Computed values

Task: estimate the SCAN result for Br incorporated on the B sublattice (BrB) in hexagonal niobium diboride (12.5% Br doping).
Answer: electronic DOS in a window of about ±0.4 eV centered on the Fermi energy 0.387 states/eV per atom

Task: estimate the DFT (r2SCAN) result for the V3Ni2 (110) surface (I4/mmm) (3.5-Å-thick slab).
Answer: electronic DOS in a window of about ±0.2 eV centered on the Fermi energy 1.361 states/eV per atom

Task: estimate the DFT (LDA) result for the NaFe2Sb2 (100) surface (I4/mmm) (3.5-Å-thick slab).
Answer: electronic DOS in a window of about ±0.2 eV centered on the Fermi energy 0.556 states/eV per atom, degree of spin polarisation around E_F -53.32 % and largest local magnetic moment (spin contribution) 2.655 μB

Q: What does DFT (PBEsol) give for the BaCoTe2O8 (100) surface (C2/m) (8.5-Å-thick slab)?
A: The net magnetization is 0.25 μB per atom.